Simulation summary

Hg2STe (space group R-3m) (on the lattice of Pb2STe) was studied in DFT (PBEsol), where its avg. NN distance rNN equals 3.037 angstrom and its average distance from the Hg site to its 6 nearest neighbors equals 3.086 angstrom.
Within DFT (PBEsol), Hf₂LaNaO₆ (space group I4̄2m) (using the NaLaTi₂O₆ cell parameters) is found to have an avg. NN distance rNN of 2.053 angstrom and an average distance from the Hf site to its 6 nearest neighbors of 1.988 angstrom.
Cs6NiCdO2 (space group P-6m2) (-1.5% biaxial strain in the (10-10) plane, other dimensions held) was studied in DFT (PBE), where its avg. NN distance rNN equals 3.101 angstrom, its shortest bond length from Cs to its first coordination sphere equals 2.827 angstrom and its maximum first-shell bond length around cesium equals 2.859 angstrom.
Within DFT (PBEsol), NbV (space group Pm-3m) (on the lattice of NbW) is found to have an avg. NN distance rNN of 2.775 angstrom and an average distance from the V site to its 8 nearest neighbors of 2.775 angstrom.
Within DFT (r2SCAN), PdTh (space group Pnma) ((001) in-plane biaxial strain of +1.5%, no out-of-plane cell relaxation) is found to have an avg. NN distance rNN of 3.011 angstrom, a shortest bond length from Th to its first coordination sphere of 3.035 angstrom and a maximum first-shell bond length around thorium of 3.192 angstrom.
CoNbSi (space group P6̄2m) ([0001]–[11̄00] shear strain: +3.38%) was studied in DFT (r2SCAN), where its avg. NN distance rNN equals 2.420 angstrom, its shortest bond length from Si to its first coordination sphere equals 2.334 angstrom and its maximum first-shell bond length around silicon equals 2.635 angstrom.
A 2D sheet of Mo₃SeTe₇W (+0.5% in-plane biaxial strain) was studied in DFT (PBEsol), where its avg. NN distance rNN equals 2.694 angstrom, its thickness excluding van der Waals radii equals 10.65 angstrom, its shortest bond length from Mo to its first coordination sphere equals 2.599 angstrom and its maximum first-shell bond length around molybdenum equals 2.926 angstrom.
A 2D sheet of CoFeO₄ (+2% in-plane biaxial strain) was studied in DFT (LDA), where its avg. NN distance rNN equals 1.844 angstrom, its thickness excluding van der Waals radii equals 1.805 angstrom, its shortest bond length from O to its first coordination sphere equals 1.835 angstrom and its maximum first-shell bond length around oxygen equals 1.857 angstrom.
Within DFT (PBEsol), a sheet of Sn4Se4TeS3 is found to have an avg. NN distance rNN of 2.655 angstrom, a thickness excluding van der Waals radii of 3.467 angstrom, a unit-cell parameter a of 7.552 angstrom and an average distance from the Sn site to its 6 nearest neighbors of 2.686 angstrom.
Within rev-vdW-DF2, Cl₂CrGaS₂ (space group Pmm2) (using the CrGaS₂Br₂ cell parameters) is found to have an avg. NN distance rNN of 2.418 angstrom and an average distance from the Cl site to its 2 nearest neighbors of 2.415 angstrom.
C₂N₃Nb₄Zr (space group P6̄m2) (using the Nb₄VC₂N₃ cell parameters) was studied in DFT (PBEsol), where its avg. NN distance rNN equals 2.167 angstrom and its average distance from the Zr site to its 6 nearest neighbors equals 2.286 angstrom.
Al3AsSb2 (space group P-4m2) (+2.25% uniaxial strain along [001], other dimensions held) was studied in DFT (PBE), where its avg. NN distance rNN equals 2.626 angstrom, its shortest bond length from As to its first coordination sphere equals 2.561 angstrom and its maximum first-shell bond length around arsenic equals 2.562 angstrom.
Cu3Se2Te (space group P3m1) (+3% biaxial strain in the (0001) plane, other dimensions held) was studied in DFT (PBEsol), where its avg. NN distance rNN equals 2.461 angstrom, its shortest bond length from Te to its first coordination sphere equals 2.538 angstrom and its maximum first-shell bond length around tellurium equals 2.649 angstrom.
O₆PbSn₂Sr (space group Pmm2) (using the BaPbSn₂O₆ cell parameters) was studied in DFT (PBE), where its avg. NN distance rNN equals 2.183 angstrom and its average distance from the Sr site to its 12 nearest neighbors equals 2.917 angstrom.
CuGa₈Y₂ (space group P4/mmm) (+1% strain along the [100] axis, no transverse cell relaxation) was studied in DFT (r2SCAN), where its avg. NN distance rNN equals 2.760 angstrom, its shortest bond length from Cu to its first coordination sphere equals 2.522 angstrom and its maximum first-shell bond length around copper equals 2.540 angstrom.
lithium orthophosphate (space group Pmn2₁) (using the Li₃VO₄ cell parameters) was studied in DFT (PBEsol), where its avg. NN distance rNN equals 1.716 angstrom and its average distance from the P site to its 4 nearest neighbors equals 1.563 angstrom.